We ran ωB97M-V/SMD//B3LYP-D4 with no outer waters on the aqueous [Pt(NH₃)₃(H₂O)]²⁺ ion (four-coordinate square planar, total spin 0) and found that its lowest Wiberg bond order from Pt to ammonia is 0.43, its highest Wiberg bond order from Pt to ammonia is 0.51 and its Wiberg bond order from Pt to water is 0.30.